DFT results

With r2SCAN, we obtain for AlInO2 [No. 61] a total magnetic moment per atom of 0.00 μB per atom.
Calculations on C14 YOs2 [P63/mmc] with r2SCAN, from the optical spectrum yield a plasma frequency of the Drude term of 4.01 eV.
Calculations on LiLuC [P-62m] with r2SCAN yield a ΔH_f of -0.20 eV atom⁻¹.
With Boltzmann equation in PET-MAD (on a structure that the potential relaxed and DFT didn't), we obtain for K2Na4S3 [No. 139] (temperature: 300) a MFP below which phonons contribute 50% of κ_lat at room temperature (ML potential, BTE) of 10.9 nm.